harmonic transition-state theory on RPBE//rev-vdW-DF2 predicts that the reaction Ti(CH2)* → Ti* + CH2* on Si-terminated TiSi(210) (axes b < c < a) has a log10 of the forward rate constant in s⁻¹ (200 °C) of 7.9, a log10 of the forward rate constant in s⁻¹ (300 °C) of 8.9, a log10 of the forward rate constant in s⁻¹ (400 °C) of 9.6 and a log10 of the backward rate constant in s⁻¹ (300 °C, per site at unit coverages) of 11.5. harmonic transition-state theory on rev-vdW-DF2 predicts that the reaction MoO(PhEt)* → Mo(PhEt)* + O* on Mo(321) (PhEt: ethylbenzene) (remark: this method missed its lab check on barriers) has a log10 of the forward rate constant in s⁻¹ (200 °C) of 2.3, a log10 of the forward rate constant in s⁻¹ (300 °C) of 4.1, a log10 of the forward rate constant in s⁻¹ (400 °C) of 5.4 and a log10 of the backward rate constant in s⁻¹ (300 °C, per site at unit coverages) of 4.9. harmonic transition-state theory on RPBE//rev-vdW-DF2 gives splitting of Co(CH₂CHCH₂)(CO)* into Co(CO)* + CH₂CHCH₂* on the mixed aluminum/cobalt-terminated CoAl(110) surface (remark: a structure isn't fully relaxed) a log10 of the forward rate constant in s⁻¹ (200 °C) of 8.6, a log10 of the forward rate constant in s⁻¹ (300 °C) of 9.6, a log10 of the forward rate constant in s⁻¹ (400 °C) of 10.2 and a log10 of the backward rate constant in s⁻¹ (300 °C, per site at unit coverages) of 5.9. harmonic transition-state theory on rev-vdW-DF2 predicts that dissociation of adsorbed CH₂ into CH* and H* on Si-terminated NbSi₂(101̄2) (remark: this method missed its lab check on barriers) has a log10 of the forward rate constant in s⁻¹ (200 °C) of 8.4, a log10 of the forward rate constant in s⁻¹ (300 °C) of 9.2, a log10 of the forward rate constant in s⁻¹ (400 °C) of 9.8 and a log10 of the backward rate constant in s⁻¹ (300 °C, per site at unit coverages) of 7.1. harmonic transition-state theory on r2SCAN+rVV10//rev-vdW-DF2 predicts that the reaction Ni(CH2CHCH2)(Cp)* + H* → Ni(CH2CHCH2)* + CpH* on Al/Ni-terminated NiAl(110) (remark: the same calculation in rev-vdW-DF2 missed its lab check on barriers; the path may rise further; only an estimate, as no saddle converged) has a log10 of the forward rate constant in s⁻¹ (200 °C, per site at unit coverages) of -7.3, a log10 of the forward rate constant in s⁻¹ (300 °C, per site at unit coverages) of -3.9, a log10 of the forward rate constant in s⁻¹ (400 °C, per site at unit coverages) of -1.5 and a log10 of the backward rate constant in s⁻¹ (300 °C, per site at unit coverages) of -7.5. harmonic transition-state theory on RPBE//rev-vdW-DF2 gives the CH₃CO* + O* → CH₂CO* + OH* step on the (0001) surface of Co a log10 of the forward rate constant in s⁻¹ (200 °C, per site at unit coverages) of 0.4, a log10 of the forward rate constant in s⁻¹ (300 °C, per site at unit coverages) of 2.6, a log10 of the forward rate constant in s⁻¹ (400 °C, per site at unit coverages) of 4.1 and a log10 of the backward rate constant in s⁻¹ (300 °C, per site at unit coverages) of 7.5. harmonic transition-state theory on RPBE//rev-vdW-DF2 gives the splitting of CH₃NH₂* into CH₃* and NH₂* on the CoSi₂(111) surface with silicon as the outermost layer a log10 of the forward rate constant in s⁻¹ (200 °C) of -4.0, a log10 of the forward rate constant in s⁻¹ (300 °C) of -0.8, a log10 of the forward rate constant in s⁻¹ (400 °C) of 1.5, a log10 of the backward rate constant in s⁻¹ (300 °C, per site at unit coverages) of -5.6 and a log10 of the reaction probability per collision from the gas (300 °C) of -13.0. harmonic transition-state theory on rev-vdW-DF2 predicts that the Ru(CH₂CHCHCH₂)* + O* → Ru(CH₂CHCHCH)* + OH* step on the (0001) surface of Ru (remark: this method missed its lab check on barriers) has a log10 of the forward rate constant in s⁻¹ (200 °C, per site at unit coverages) of -1.6, a log10 of the forward rate constant in s⁻¹ (300 °C, per site at unit coverages) of 1.0, a log10 of the forward rate constant in s⁻¹ (400 °C, per site at unit coverages) of 2.9 and a log10 of the backward rate constant in s⁻¹ (300 °C, per site at unit coverages) of 4.3. harmonic transition-state theory on rev-vdW-DF2 predicts that the reaction CH3CC* → CH3C* + C* on Ir(111) (remark: this method missed its lab check on barriers; the saddle has no imaginary mode on a rigid slab; the barrier may be too low, as DFT didn't follow the whole path) has a log10 of the forward rate constant in s⁻¹ (200 °C) of 5.7, a log10 of the forward rate constant in s⁻¹ (300 °C) of 6.9, a log10 of the forward rate constant in s⁻¹ (400 °C) of 7.8 and a log10 of the backward rate constant in s⁻¹ (300 °C, per site at unit coverages) of 0.6. harmonic transition-state theory on r2SCAN+rVV10//rev-vdW-DF2 gives the dissociation of adsorbed HCN into adsorbed CH and N on Rh(111) (remark: the same calculation in rev-vdW-DF2 missed its lab check on barriers; the slab's lower magnetic state isn't used) a log10 of the forward rate constant in s⁻¹ (200 °C) of 4.0, a log10 of the forward rate constant in s⁻¹ (300 °C) of 5.5, a log10 of the forward rate constant in s⁻¹ (400 °C) of 6.6, a log10 of the backward rate constant in s⁻¹ (300 °C, per site at unit coverages) of -1.8 and a log10 of the reaction probability per collision from the gas (300 °C) of 0.0. harmonic transition-state theory on RPBE//rev-vdW-DF2 gives the reaction Al(N(CH3)2)3* → Al(N(CH3)2)2* + N(CH3)2* on Al-terminated RuAl(100) a log10 of the forward rate constant in s⁻¹ (200 °C) of 6.7, a log10 of the forward rate constant in s⁻¹ (300 °C) of 7.9, a log10 of the forward rate constant in s⁻¹ (400 °C) of 8.7, a log10 of the backward rate constant in s⁻¹ (300 °C, per site at unit coverages) of 8.8 and a log10 of the reaction probability per collision from the gas (300 °C) of -2.5. harmonic transition-state theory on optB88-vdW//rev-vdW-DF2 gives the cleavage of adsorbed SiBr₃Cl into adsorbed SiBr₂Cl and one Br adatom on the Si-terminated (021) face of TiSi₂ in the C49 structure (lattice constants ordered a < c < b) (remark: the same calculation in rev-vdW-DF2 missed its lab check on barriers; DFT didn't follow the whole path) a log10 of the forward rate constant in s⁻¹ (200 °C) of 7.8, a log10 of the forward rate constant in s⁻¹ (300 °C) of 8.7, a log10 of the forward rate constant in s⁻¹ (400 °C) of 9.3, a log10 of the backward rate constant in s⁻¹ (300 °C, per site at unit coverages) of -2.9 and a log10 of the reaction probability per collision from the gas (300 °C) of -3.9.